formula	symmetry	case	method	volume [Å³/atom]
Sr3TaN3	Cmcm	-	SevenNet-0+D3(BJ) (machine-learned potential)	19.4
Sr2Pt4Ga3Al	P-4m2	-1% uniaxial strain along [001]	DFT (PBEsol)	19.1
Hf2MoWO10	Pm	-	DFT (PBEsol)	12.7
Co2Cu3NiAl6	Pm	-	r2SCAN meta-GGA	12.1